r2SCAN+rVV10 run on bare Ru(0001), HfCl4 adsorbed on a full inhibitor layer of CF3COOH (bound by CF3COOH → C2O2F3* + ½ H2; 6.3 per nm²), less one molecule per cell,, 1.57 nm² cell (remark: not checked against measurements) finished: molecular adsorption energy (negative if bound) = -0.34 eV
r2SCAN+rVV10//rev-vdW-DF2 run on splitting of chemisorbed HN(CH3)2 into adsorbed N(CH3)2 and a hydrogen adatom on Si-terminated Mo3Si(110) (remark: the same calculation in rev-vdW-DF2 missed its lab check) finished: Ea from the adsorbed reactant = 1.23 eV, transition-state energy relative to the gas-phase reactant = -0.07 eV
LAK on r2SCAN geometries run on amorphous In-Ga-Zn oxide (In:Ga:Zn = 1:1:4), O atom (bonded to 2 Ga and 2 Zn; 3.79 Å from the defect) at interstitial H (charge +1; as a hydroxyl; nearest metals Zn at 2.3 Å, Ga at 2.4 Å, Ga at 2.7 Å, Zn at 2.8 Å and Zn at 3.2 Å) (remark: such values missed their lab check; a learned potential made the glass; includes a lasting rearrangement of the glass) finished: ¹⁷O QCC (C_Q) = 3.40 MHz
B2GP-PLYP-D3(BJ)//ωB97X-D3(BJ) run on the gas-phase dissociation MoCl5(NHMe2) → MoCl5 + HNMe2 (remark: not checked against measurements) finished: energy required to break the bond at T = 0 K = 1.27 eV
LDA on r2SCAN+rVV10 geometries run on freestanding (101)-oriented tetragonal HfO2 (P42/nmc) thin film with a thickness of 5 cation layers, 3.6 × 3.6 × 5.2 Å cell setting, -1.5% equibiaxial strain, adsorbate-free (remark: not checked against measurements) finished: surface formation energy (mean of both faces, relative to the equally strained crystal) = 1.33 J/m^2, energy relative to the unstrained bulk monoclinic (P21/c) phase = 477.8 meV per cation, parent-crystal energy at the film's strain, referenced to the bulk monoclinic P21/c phase at zero strain = 117.0 meV per cation, absolute difference in E_vac between the top and bottom surfaces = 0.00 eV
r²SCAN run on S substituting for Al at the Σ3 (112)[1-10] symmetric tilt grain boundary in RuAl with the CsCl structure, Al-site substitution at the loosest site, GB area per solute 0.87 nm² (remark: not checked against measurements; the host has moments that may be an artifact) finished: solute binding energy relative to a substitutional site in bulk RuAl, negative if bound = 0.36 eV
rev-vdW-DF2 with spin-orbit coupling run on a 4-layer stack of MoSe2 in AbA BcB CaC AbA stacking, sites lettered from the bottom, anions in capitals, doped by two symmetric gates, carriers at 300 K, atoms held fixed (remark: not checked against measurements) finished: carrier density in layer 1 from the bottom normalized to the total of 0.3×10¹³ electrons/cm² = 0.30, carrier density in layer 2 from the bottom normalized to the total of 0.3×10¹³ electrons/cm² = 0.41, carrier density in layer 3 from the bottom normalized to the total of 0.3×10¹³ electrons/cm² = 0.23, carrier density in layer 4 from the bottom normalized to the total of 0.3×10¹³ electrons/cm² = 0.06, carrier density in layer 1 from the bottom normalized to the total of 1×10¹³ electrons/cm² = 0.29, carrier density in layer 2 from the bottom normalized to the total of 1×10¹³ electrons/cm² = 0.38
r2SCAN+rVV10 run on CoCp2 adsorbed on amorphous InGaZnO4 with 6.9 OH per nm², not dissociated, surface concentration 0.86E14 cm-2 (remark: not checked against measurements; the gap nearly closes, so it's sensitive to the cell and method; one small patch, and a learned potential made the glass; the surface is metastable, as it has a lower form) finished: electronic adsorption energy ΔE_ads, exothermic negative = -1.04 eV
r2SCAN-D4//ωB97X-D3(BJ) run on reaction MgI(OH)(g) + e⁻ → MgI⁺(g) + OH⁻(g) + e⁻ (remark: not checked against measurements) finished: thermodynamic threshold energy at 0 K = 10.33 eV
r2SCAN+rVV10 run on wurtzite AlN containing 25 at.% neodymium relative to total cations, relaxed lattice parameters and positions (zero stress), one Al36Nd12N48 SQS, no configurational averaging finished: average AIM (Bader) charge of Al = 2.48 e, average AIM (Bader) charge of Nd = 1.84 e, average AIM (Bader) charge of N = -2.32 e
r2SCAN+rVV10 run on F2 on NH2/H-terminated Si(100)-(2×1), one of each per dimer, with the NH2 groups all on one side of the dimer row, coverage 0.85 per nm², reacted: split into 2 × F (on Si), 1 F-F bond opened finished: vacuum level shift upon adsorption = 0.10 eV
r²SCAN run on layered hexagonal phase of AlN with a scandium cation fraction of 8.33%, constrained to stay flat, lattice-matched in plane to wurtzite (0001), biaxially strained by +2%, one SQS supercell (Al44Sc4N48) (remark: not checked against measurements) finished: cell length a = 3.208 Å, cell length c = 4.331 Å
CCSD(T)//ωB97X-D3(BJ) run on SnCl(NH2)2⁺ formation from gas-phase SnCl2(NH2)2 (e⁻ + SnCl2(NH2)2 → SnCl(NH2)2⁺ + Cl + 2e⁻) (remark: not checked against measurements) finished: thermodynamic threshold energy at 0 K = 11.10 eV
BEEF-vdW on rev-vdW-DF2 geometries run on bare (001) surface of the monoclinic polymorph of WO3, ordered monolayer of the carboxylic acid C11H5F17O2 (R-COOH → RCOO* + H*, R = 1H,1H,2H,2H-perfluorodecyl, H* on a surface anion) (remark: this kind of calculation missed its lab check; at one density or more, protons moved, so the layer isn't quite the equation's product) finished: more stable of the coverages 1.84 and 3.69 by energy per molecule = 3.69 molecules/nm²
ωB97M-V//ωB97X-D3(BJ) run on gas-phase dissociative electron attachment e⁻ + SiMe2(NC4H8) → SiMe(NC4H8)⁻ + CH3, ligand: pyrrolidino (remark: not checked against measurements) finished: thermodynamic threshold energy at 0 K = 2.17 eV
DD-RSH-CAM run on α-As2Te3 in C2/m, Si on Te's site, on the 4i site with 3 As neighbours at a mean 2.82 Å (remark: a further charge may be stable; a lower state may be missing; this method missed its lab check) finished: maximum stable charge state, q_max = 0.00 e, lowest stable net charge = -2 e